Task: estimate the PBEsol result for Fe1 Si5 (space group I4/mcm, tetragonal) (on the lattice of FeGa5).
Answer: elastic stiffness constant C44 -4.77 GPa and largest single-site spin moment (m_max) 1.131 μ_B

Task: estimate the SevenNet-l3i5 (machine-learned potential) result for Mn1 O6 Sc1 Ti2 (space group R3, rhombohedral).
Answer: elastic stiffness constant C44 54.02 GPa, ν (Hill average) 0.352, vL (polycrystal) 7.479 km s⁻¹, polycrystalline shear wave velocity 3.574 km s⁻¹ and Debye temperature from elastic wave velocities 536.1 K

Task: estimate the PET-MAD-S 1.6 (machine-learned potential) result for ordered ScGa₀.₅Al₁.₅ (space group R3̄m, rhombohedral).
Answer: elastic stiffness constant C44 77.21 GPa, ν (Hill average) 0.202, vL (polycrystal) 7.172 km s⁻¹, polycrystalline shear wave velocity 4.385 km s⁻¹ and Debye temperature from elastic wave velocities 555.6 K

Q: What does PET-MAD-S 1.6 (machine-learned potential) give for In3 K1 Sb2 Te2 (space group P4̄m2, tetragonal) (remark: doubtful: the cell is unstable against strain in DFT)?
A: The elastic stiffness constant C44 is 11.63 GPa, the ν (Hill average) is 0.316, the vL (polycrystal) is 3.143 km s⁻¹, the polycrystalline shear wave velocity is 1.630 km s⁻¹ and the Debye temperature from elastic wave velocities is 159.5 K.

Task: estimate the PET-OMat-S (machine-learned potential) result for Cu1 Pt2 Ta1 (space group P4/mmm, tetragonal).
Answer: elastic stiffness constant C44 103.2 GPa, ν (Hill average) 0.331, vL (polycrystal) 4.115 km s⁻¹, polycrystalline shear wave velocity 2.069 km s⁻¹ and Debye temperature from elastic wave velocities 279.1 K

Task: estimate the PBEsol result for As2 Cu1 Ga3 Se2 (space group P4̄m2, tetragonal).
Answer: elastic stiffness constant C44 45.26 GPa, ν (Hill average) 0.284, vL (polycrystal) 4.597 km s⁻¹, polycrystalline shear wave velocity 2.525 km s⁻¹ and Debye temperature from elastic wave velocities 298.6 K

Task: estimate the SevenNet-0 (machine-learned potential) result for Au1 Ba2 F1 O2 (space group R3̄m, rhombohedral).
Answer: elastic stiffness constant C44 8.31 GPa, ν (Hill average) 0.418, vL (polycrystal) 3.075 km s⁻¹, polycrystalline shear wave velocity 1.156 km s⁻¹ and Debye temperature from elastic wave velocities 135.8 K

Task: estimate the PBEsol result for La1 Mn3 O4 (space group Pm3̄n, cubic).
Answer: elastic stiffness constant C44 90.47 GPa, largest single-site spin moment (m_max) 2.887 μ_B, ν (Hill average) 0.260, vL (polycrystal) 5.546 km s⁻¹, polycrystalline shear wave velocity 3.159 km s⁻¹ and Debye temperature from elastic wave velocities 463.3 K

Task: estimate the PET-OMat-S (machine-learned potential) result for Co1 La3 Mg3 Pd2 (space group P6̄2m, hexagonal).
Answer: elastic stiffness constant C44 28.94 GPa, ν (Hill average) 0.376, vL (polycrystal) 3.555 km s⁻¹, polycrystalline shear wave velocity 1.587 km s⁻¹ and Debye temperature from elastic wave velocities 186.2 K

Q: What does MACE-MPA-0 (machine-learned potential) give for Al4 Pt2 W1 (space group R3̄m, rhombohedral)?
A: The elastic stiffness constant C44 is 85.96 GPa, the highest Gamma-point phonon wavenumber of the calculated cell is 338.4 cm^-1, the ν (Hill average) is 0.302, the vL (polycrystal) is 5.350 km s⁻¹, the polycrystalline shear wave velocity is 2.850 km s⁻¹ and the Debye temperature from elastic wave velocities is 379.5 K.

Task: estimate the PET-OMat-S (machine-learned potential) result for Bi2 Rb2 Sc2 Se1 (space group I4/mmm, tetragonal).
Answer: elastic stiffness constant C44 6.79 GPa, ν (Hill average) 0.241, vL (polycrystal) 2.900 km s⁻¹, polycrystalline shear wave velocity 1.694 km s⁻¹ and Debye temperature from elastic wave velocities 169.7 K

Task: estimate the MACE-MPA-0 (machine-learned potential) result for Nb3 O6 V1 (space group P6₃22, hexagonal).
Answer: elastic stiffness constant C44 60.40 GPa, ν (Hill average) 0.247, vL (polycrystal) 6.832 km s⁻¹, polycrystalline shear wave velocity 3.958 km s⁻¹ and Debye temperature from elastic wave velocities 566.5 K

Task: estimate the HSE06 result for Ca1 Rh3 Sn2 (space group P6/mmm, hexagonal).
Answer: elastic stiffness constant C44 76.80 GPa, ν (Hill average) 0.274, vL (polycrystal) 5.104 km s⁻¹, polycrystalline shear wave velocity 2.847 km s⁻¹ and Debye temperature from elastic wave velocities 349.6 K

Task: estimate the SevenNet-l3i5 (machine-learned potential) result for Au2 In1 Sc3 (space group P4/mmm, tetragonal).
Answer: elastic stiffness constant C44 29.38 GPa, ν (Hill average) 0.382, vL (polycrystal) 3.631 km s⁻¹, polycrystalline shear wave velocity 1.585 km s⁻¹ and Debye temperature from elastic wave velocities 193.2 K

Q: What does MACE-MPA-0 (machine-learned potential) give for Al2 O6 Sc1 Y1 (space group P3̄m1, trigonal)?
A: The elastic stiffness constant C44 is 136.4 GPa, the ν (Hill average) is 0.287, the vL (polycrystal) is 8.315 km s⁻¹, the polycrystalline shear wave velocity is 4.541 km s⁻¹ and the Debye temperature from elastic wave velocities is 671.7 K.

Task: estimate the PET-OMat-S (machine-learned potential) result for Mn1 Pt4 Zn1 (space group P4/mmm, tetragonal) (remark: not the ground state).
Answer: elastic stiffness constant C44 74.67 GPa, ν (Hill average) 0.344, vL (polycrystal) 3.949 km s⁻¹, polycrystalline shear wave velocity 1.925 km s⁻¹ and Debye temperature from elastic wave velocities 261.3 K

Task: estimate the MACE-MPA-0 (machine-learned potential) result for Cd1 Ga2 O4 (space group P4̄2m, tetragonal).
Answer: elastic stiffness constant C44 34.31 GPa and ν (Hill average) 0.318

Task: estimate the PET-OMAD-S (machine-learned potential) result for Au1 Hg1 Sc1 (space group P4/mmm, tetragonal) (on the lattice of ScAuAg).
Answer: elastic stiffness constant C44 58.60 GPa and ν (Hill average) 0.372

Task: estimate the r2SCAN result for As4 Cd1 Ga2 Ge1 (space group I4̄2m, tetragonal) (on the lattice of CdGa2SnAs4).
Answer: elastic stiffness constant C44 44.97 GPa, ν (Hill average) 0.208, vL (polycrystal) 4.384 km s⁻¹, polycrystalline shear wave velocity 2.663 km s⁻¹ and Debye temperature from elastic wave velocities 297.7 K

Task: estimate the PET-MAD-S 1.6 (machine-learned potential) result for ordered Hf₁.₅Zr₀.₅C (space group R3̄m, rhombohedral).
Answer: elastic stiffness constant C44 36.68 GPa, ν (Hill average) 0.243, vL (polycrystal) 4.234 km s⁻¹, polycrystalline shear wave velocity 2.467 km s⁻¹ and Debye temperature from elastic wave velocities 319.1 K

Task: estimate the PET-OMat-S (machine-learned potential) result for Mn6Al2BC (space group R-3m).
Answer: elastic stiffness constant C44 115.0 GPa, ν (Hill average) 0.258, vL (polycrystal) 6.914 km s⁻¹, polycrystalline shear wave velocity 3.948 km s⁻¹ and Debye temperature from elastic wave velocities 581.4 K

Q: What does SevenNet-l3i5 (machine-learned potential) give for BaRhRuSn2 (space group P4/nmm)?
A: The elastic stiffness constant C44 is 5.03 GPa, the ν (Hill average) is 0.453, the vL (polycrystal) is 3.396 km s⁻¹, the polycrystalline shear wave velocity is 1.001 km s⁻¹ and the Debye temperature from elastic wave velocities is 118.2 K.

Q: What does PET-OMat-S (machine-learned potential) give for BaPt2P (space group I41/amd)?
A: The elastic stiffness constant C44 is 1.54 GPa, the ν (Hill average) is 0.430, the vL (polycrystal) is 3.353 km s⁻¹, the polycrystalline shear wave velocity is 1.173 km s⁻¹ and the Debye temperature from elastic wave velocities is 132.4 K.

Task: estimate the r2SCAN result for S1 Ti3 (space group P6₃22, hexagonal).
Answer: elastic stiffness constant C44 24.15 GPa, ν (Hill average) 0.394, vL (polycrystal) 6.202 km s⁻¹, polycrystalline shear wave velocity 2.594 km s⁻¹ and Debye temperature from elastic wave velocities 339.6 K

Q: What does r2SCAN give for alpha′-Ag₃In?
A: The elastic stiffness constant C44 is 40.93 GPa, the ν (Hill average) is 0.384, the vL (polycrystal) is 3.518 km s⁻¹, the polycrystalline shear wave velocity is 1.529 km s⁻¹ and the Debye temperature from elastic wave velocities is 194.7 K.

Q: What does MACE-MPA-0 (machine-learned potential) give for Co4 Mn1 Ni4 (space group I4/mmm, tetragonal)?
A: The elastic stiffness constant C44 is 124.0 GPa, the ν (Hill average) is 0.277, the vL (polycrystal) is 5.912 km s⁻¹, the polycrystalline shear wave velocity is 3.282 km s⁻¹ and the Debye temperature from elastic wave velocities is 486.7 K.

Task: estimate the PET-MAD-S 1.6 (machine-learned potential) result for Ag6 As2 Sr1 (space group P4/mmm, tetragonal).
Answer: elastic stiffness constant C44 23.56 GPa, ν (Hill average) 0.356, vL (polycrystal) 3.476 km s⁻¹, polycrystalline shear wave velocity 1.644 km s⁻¹ and Debye temperature from elastic wave velocities 202.9 K

Q: What does PET-OMat-S (machine-learned potential) give for Ir2 Ni1 Si2 (space group P3̄m1, trigonal) (on the lattice of RuIr2Si2)?
A: The elastic stiffness constant C44 is 50.93 GPa, the ν (Hill average) is 0.348, the vL (polycrystal) is 4.654 km s⁻¹, the polycrystalline shear wave velocity is 2.248 km s⁻¹ and the Debye temperature from elastic wave velocities is 309.9 K.

Task: estimate the MACE-MPA-0 (machine-learned potential) result for Sn3As2Se6 (space group P-31m).
Answer: elastic stiffness constant C44 23.78 GPa, ν (Hill average) 0.369, vL (polycrystal) 3.263 km s⁻¹, polycrystalline shear wave velocity 1.488 km s⁻¹ and Debye temperature from elastic wave velocities 165.5 K

Task: estimate the PET-OMat-S (machine-learned potential) result for Cd3 Mn1 S3 Se1 (space group P4/mmm, tetragonal) (remark: not the ground state).
Answer: elastic stiffness constant C44 32.18 GPa, ν (Hill average) 0.295, vL (polycrystal) 4.531 km s⁻¹, polycrystalline shear wave velocity 2.444 km s⁻¹ and Debye temperature from elastic wave velocities 295.4 K

Q: What does MACE-MPA-0 (machine-learned potential) give for Ge5SnS5Se (space group P3m1)?
A: The elastic stiffness constant C44 is 21.97 GPa, the ν (Hill average) is 0.305, the vL (polycrystal) is 3.629 km s⁻¹, the polycrystalline shear wave velocity is 1.920 km s⁻¹ and the Debye temperature from elastic wave velocities is 227.0 K.

Q: What does MACE-MPA-0 (machine-learned potential) give for Cu4 Rh3 Ta3 (space group P3m1, trigonal)?
A: The elastic stiffness constant C44 is 40.16 GPa, the ν (Hill average) is 0.361, the vL (polycrystal) is 4.253 km s⁻¹, the polycrystalline shear wave velocity is 1.984 km s⁻¹ and the Debye temperature from elastic wave velocities is 271.7 K.